{"formula": "PdMn2Zr3", "sg": "P4/mmm, No. 123", "xc": "BEEF-vdW", "remark": "doubtful: the average over energy may be far from the value at the Fermi level itself, and can even change the other way", "density of states N(E) averaged over approximately E_F ± 0.2 eV [states/eV per atom]": 0.527}